First-principles data

At the HSE06 (on a learned potential's structures, which DFT didn't relax again where its forces were small, with any size correction from that potential's own relaxations, and in HSE06's lattice) level, MgGa2GeN4 (space group #31) (ion: Cu, by: interstitial, directions: 1) shows a migration barrier for interstitial Cu along the easiest path, by HSE06 of 0.288 eV.
According to a search for hops corrected in HSE06 (with a learned potential, which alone relaxed some or all structures), MgAs2O6 (space group #162) (ion: Cu, by: interstitial, directions: 1) has a migration barrier for interstitial Cu along the easiest path, by HSE06 of 0.08 eV.
According to a search for hops corrected in HSE06 (with a learned potential, which alone relaxed some or all structures), orthorhombic SrSnO3 (space group Pnma) (ion: Cu, by: interstitial, directions: 1) (remark: here with no correction for the supercell's size) has a migration barrier for interstitial Cu along the easiest path, by HSE06 of 0.951 eV.
At the a search for hops corrected in HSE06 (with a learned potential, which alone relaxed some or all structures) level, Ruddlesden-Popper barium orthostannate (ion: Cu, by: interstitial, directions: 1) (remark: here with no correction for the supercell's size) shows a migration barrier for interstitial Cu along the easiest path, by HSE06 of 0.598 eV.